First-principles data

Formula, Space group, Theory, Remark, K0 [GPa]
orthorhombic In1 N2 Y1, "Pmmm, orthorhombic", PBEsol, -, 172
HfTa3, P4/mmm, HSE06, -, 173
tetragonal In1 S3 Y4, "I4/mmm, tetragonal", r2SCAN, -, 79
rhombohedral Au6 Ba2 Pd1 Si1, "R-3m, rhombohedral", SevenNet-l3i5 (machine-learned potential), -, 68
tetragonal B2 Co1 Ir1 Sr1, "I-4m2, tetragonal", PET-OMat-S (machine-learned potential), -, 100
cubic Co1 Ga1 Mo4 Se8, "F-43m, cubic", PET-OMat-S (machine-learned potential), -, 96
tetragonal Co4 Ti5 W1, "P4/mmm, tetragonal", PBEsol, -, 195
orthorhombic Mn1 Pt6 Zn5, "Cmmm, orthorhombic", MACE-MPA-0 (machine-learned potential), not the ground state, 182